crystal  space group  method  remark  result
GaAl3PSb3  Pm, #6  DFT-r2SCAN  -  density 4.229 g/cm³; mean distance to the nearest neighbour 2.526 Å; lattice constant a 6.954 Å; lattice constant b 4.220 Å; lattice constant c 7.319 Å; β of the conventional cell 90.03 °
NiAg  P4/mmm  rSCAN  doubtful: it includes the strain energy of another functional's geometry  energy of mixing from Ni and Ag in the Fm-3m structure 326.4 meV/atom